compound; symmetry; system; method; density of states within about 0.4 eV of the Fermi level [states/eV per atom]
ordered Ni2Ge0.75Si0.25; #44; neutral missing Ni atom (site 2 of 5), 36-atom simulation cell; DFT (PBEsol); 0.554
CaCu4In; #216; neutral missing In atom, 24-atom simulation cell; HSE12s; 0.312